Calculated properties

CH3CHCH* → CH2CHCH* + H* on Al/Co-terminated CoAl(110) by rev-vdW-DF2 => TS C···H distance (bond cleavage) 1.34 Å, modulus of the imaginary harmonic frequency of the transition structure on a rigid slab 408 cm^-1, Q_ads^TS (Bader, net) -0.85 e, change in forward activation energy on including zero-point energy -0.14 eV
polar orthorhombic (Pca21) Hf0.5Zr0.5O2 with Sc on 6.25% of the cation sites and compensating vacancies on 1.56% of the O sites, (111) film at -3% biaxial strain, one quasi-random Hf15Zr15Sc2O63 cell, lowest unconstrained path found for polarization reversal in 32 formula units by DFT (LDA) (remark: not checked against measurements; the path passes a structure below both polar states; its saddle is one of uniform reversal) => ferroelectric switching barrier 12.4 meV per formula unit
reaction YBr⁺(g) → Y⁺(g) + Br(g) by ωB97M-V//ωB97X-D3(BJ) (remark: not checked against measurements; includes a large, rough spin-orbit shift; a ground state's spin is unsure; spin-contaminated) => E_diss at 0 K 4.05 eV
gaseous WOCl, name: chlorooxotungsten by ωB97M-V//ωB97X-D3(BJ) (remark: the doublet is spin-contaminated, so the true gap may differ much) => doublet-state electronic energy with respect to the quartet state 0.44 eV
reaction NbCp(CO)* → Nb(Cp)* + CO* on Si-terminated NbSi2(10-12) by RPBE//rev-vdW-DF2 (remark: the surface itself rearranges; no saddle, as the path falls straight to the products; the top lies below the separated reactants or products) => energy barrier of the proposed pathway from the adsorbed reactant -0.20 eV
slab model of the tetragonal ZrO2 (101) surface (P42/nmc, free-standing, 5 cation layers), indexed on a 3.6 × 3.6 × 5.2 Å cell, 2×1 cell, bare by r2SCAN+rVV10 (remark: this method missed its lab check) => surface relaxation of the metal-layer spacing d_1,2 compared with the bulk crystal (first layer outermost, mean of both surfaces) -1.8 %, surface relaxation of the metal-layer spacing d_2,3 compared with the bulk crystal (first layer outermost, mean of both surfaces) -0.3 %
CoSi (P213), Sb on Si's site by DFT-r2SCAN (remark: not checked against measurements) => defect formation energy relative to the lowest-energy Sb site at the Co-rich limit where a native defect becomes spontaneous 0.00 eV, defect formation energy relative to the lowest-energy Sb site at the Si-rich limit where a native defect becomes spontaneous 0.00 eV, formation energy relative to the most stable Sb site, at the midpoint of the chemical potential range 0.00 eV
Cl* on clean Ni(100), coverage 1.04 per nm² by r2SCAN+rVV10 => surface deformation energy 0.11 eV, interaction energy (E_int) of the distorted fragments, adsorbate and surface -4.41 eV, nonlocal dispersion contribution to the adsorption energy -0.18 eV, change in zero-point vibrational energy on adsorption 0.03 eV, largest harmonic wavenumber of the adsorbed species 265 cm^-1
zinc(II) oxide, Zr on the Zn site (Zr_Zn), charge +2 by DFT-r2SCAN => mean Bader charge on 4 O atoms at 2.0 Å from the defect centre -1.29 e, Bader effective charge of an individual O atom at a distance of 3.0 Å from the defect center -1.30 e, mean Bader charge on 6 Zn atoms at 3.3 Å from the defect centre 1.27 e, mean Bader charge on 4 Zn atoms at 3.4 Å from the defect centre 1.28 e
HCN adsorbate on the aluminum-terminated (001) face of θ-CuAl2 by r2SCAN+rVV10//rev-vdW-DF2 (remark: the same calculation in rev-vdW-DF2 missed its lab check on binding energies; the surface itself rearranges) => adsorption Gibbs free energy ΔG_ads(T, p) at T = 200 °C and p = 10 Pa, harmonic approximation -0.46 eV, adsorption Gibbs free energy ΔG_ads(T, p) at T = 300 °C and p = 10 Pa, harmonic approximation -0.20 eV, adsorption Gibbs free energy ΔG_ads(T, p) at T = 400 °C and p = 10 Pa, harmonic approximation 0.06 eV
thermal ALD of TiSi2 on Si-terminated C54-TiSi2(111) from Ti(CH3)Cl3, then SiCl4, then H2, doses: 10 Pa for 2 s then 100 Pa for 10 s then 100 Pa for 10 s, with 5 s purges by a mean-field microkinetic model on optB88-vdW//rev-vdW-DF2 (worse than guessing on published processes) (remark: this model missed its lab check; the model has no sink for the precursor's carbon, so any that stays limits growth; saturation is unsure, as dense layers rebuild the surface; no growth of TiSi2, with solid C favoured; that may be false, as this functional puts deposition too far uphill; not yet steady) => net Si loading per cycle at T = 100 °C 0.00 atoms/nm², net Ti loading per cycle at T = 100 °C 0.00 atoms/nm², net Si loading per cycle at T = 200 °C -0.013 atoms/nm², net Ti loading per cycle at T = 200 °C 0.00 atoms/nm²
gas-phase reaction Mo(PhEt)2 → Mo(cyclo[C(CH2)CHCHCHCHCH])(PhEt) + CH3, PhEt: ethylbenzene by optB88-vdW//PBE0-D3(BJ) (remark: not checked against measurements) => molar reaction enthalpy at 298 K 296.1 kJ/mol
elementary step CH2C(CH)CH2* + * → CH2C(C)CH2* + H* on Ru(10-15) by rev-vdW-DF2 (remark: this method missed its lab check) => activation energy (Ea) relative to the adsorbed reactant state 0.03 eV
TaBr5 adsorbed on Si-terminated TaSi2(10-12) by RPBE//rev-vdW-DF2 (remark: the same calculation in rev-vdW-DF2 missed its lab check; some starts fell apart, so it may be short-lived) => Ead (negative = bound) -0.33 eV, formation energy relative to Ta(s), HBr(g) and H2(g) -4.04 eV
SiH3F adsorbed on Si-terminated PtSi(011) (axes b < a < c) by detailed balance with unit sticking on r2SCAN+rVV10//rev-vdW-DF2 (remark: the same calculation in rev-vdW-DF2 missed its lab check on binding energies) => log10 of the rate constant for desorption in s⁻¹ at 200 °C 12.2, log10 of the rate constant for desorption in s⁻¹ at 300 °C 12.5, log10 of the rate constant for desorption in s⁻¹ at 400 °C 12.7
NiAl (CsCl prototype) with Ni replaced by Al at the asymmetric Σ27 (1 -4 1)//(-11 -4 5) 35.4° grain boundary, lowest arrangement found, 3.83 antisite atoms per nm² by r2SCAN + Landauer transport (remark: this method missed its lab check on pure metals' clean boundaries; includes any change in the boundary's own structure) => change in specific resistance relative to the clean grain boundary 0.232 fΩ m²